Calculated properties

wurtzite SiC, Va_Si center
functional: HSE06
transition level ε(2-/3-) measured from the VBM: 2.56 eV
transition level ε(2-/3-) measured down from the CBM: 0.61 eV
transition level ε(3-/4-) measured from the VBM: 3.04 eV
transition level ε(3-/4-) measured down from the CBM: 0.12 eV

matlockite-type BaClF (P4/nmm), (100) surface, ending in half a plane of BaClF over BaClF, from the bulk band edges
functional: r2SCAN
valence band maximum below the vacuum level: 6.6 eV

monoclinic Sr3CaSn4O12 (Pm), (010)-oriented surface, SrCaO2 termination above O and, on the other side, O termination above O and 2 Sn
functional: r2SCAN
average surface energy: 1.32 J/m²
energy of occupied surface states above the valence band maximum: 0.22 eV
offset of the empty surface band minimum below the bulk CBM: 0.97 eV
half the trace of the mean surface stress tensor (tensile positive): 1.7 N/m

Bi2OS2 (C2/m), (40-1) surface, ending in half a plane of Bi over S (out of OS), O (out of OS), half a plane of Bi and S, from the bulk band edges
functional: HSE06
electron affinity χ: 3.2 eV

hexagonal CaCuSb (P6_3/mmc), Cu_Ca center, growth conditions most conducive to defect formation
functional: r2SCAN with HSE06 band edges
formation energy with the Fermi level at midgap: 0.69 eV

rhombohedral CaMnF6 (R-3), (01-12)-oriented surface, F termination above 2 F
functional: r2SCAN+U
on-site magnetic moment μ of the outermost Mn atoms: 2.43 μ_B

monoclinic Sr2RhF7 (P2_1/c), (10-2)-oriented surface, F termination above 2 F, F and F
functional: r2SCAN
energy of occupied surface states above the valence band maximum: 0.42 eV
mean in-plane tensile surface stress: 0.8 N/m

monoclinic HfO2 (P2_1/c), O_i-S_O associate
functional: r2SCAN
remark: S_O–O_i(+6) has rearranged away from the named sites; S_O–O_i(+6) may not be converged; the host may rearrange around S_O(+6); S_O(+6) may not be converged
pair binding energy ((S_O–O_i)^{6+} formed from S_O^{6+} + O_i^{0}, positive = bound): 3.35 eV

Dion–Jacobson CsBa2Ta3O10, Va_O center, lattice site 2h, frac. coords 0.5 0.5 0.1, in the growth limit where the defect forms most readily
functional: r2SCAN with HSE06 band edges
remark: further charges may be stable
formation energy (charge +2, Fermi level at VBM): -6.36 eV
formation energy (charge +1, Fermi level at VBM): -3.01 eV
formation energy (charge 0, Fermi level at VBM): 0.36 eV

Sr2BN2F (Pnma), Sr vacancy, site 4c at 0.18 0.25 0.52, in the growth that favours it most
functional: r2SCAN with HSE06 band edges
remark: further charges may be stable
formation energy (charge +2, Fermi level at VBM): 5.52 eV
formation energy (charge -1, Fermi level at VBM): 5.70 eV
formation energy (charge -2, Fermi level at VBM): 6.96 eV

Cu2BeGeS4 (I-42m), neutral S vacancy, S-rich
functional: r2SCAN
unrelaxed defect formation energy: 3.38 eV
total moment difference (final − initial): 0.0 μ_B

wolframite-type NiWO4, (010)-oriented surface, 2 O termination above Ni, from the bulk band edges
functional: HSE06
valence band maximum below the vacuum level: 7.6 eV

monoclinic Cd2Mn3O8 (C2/m), (001)-oriented surface, Cd termination above 2 O and, on the other side, O termination above O and 2 Mn
functional: r2SCAN+U
average surface energy: 1.36 J/m²
energy of occupied surface states above the valence band maximum: 0.57 eV
offset of the empty surface band minimum below the bulk CBM: 0.35 eV
half the trace of the mean surface stress tensor (tensile positive): 0.2 N/m

Sr2ZnS3 (Pnma), Zn on S's site, site 4c at 0.01 0.25 0.4
functional: r2SCAN with HSE06 band edges
number of unpaired electrons in the +2 charge state: 0.00
number of unpaired electrons in the +1 charge state: 1
number of unpaired electrons in the 0 charge state: 0.00
number of unpaired electrons in the -1 charge state: 1
number of unpaired electrons in the -2 charge state: 0.00

β-Ga2O3 (C2/m), N on O's site next to Si on Ga's site
functional: HSE06
remark: N_O–Si_Ga(+5) is lower with its parts further apart; N_O–Si_Ga(+5) has rearranged away from the named sites; the host may rearrange around N_O–Si_Ga(+5); N_O–Si_Ga(+5) may not be converged
pair binding energy ((N_O–Si_Ga)^{5+} formed from N_O^{4+} + Si_Ga^{+}, positive = bound): -1.62 eV

delafossite LaCuO2 (R-3m), copper vacancy (Va_Cu) diffusion, ion charge: 1, path: the easiest
functional: r2SCAN on a learned potential's paths
migration barrier Em: 1.55 eV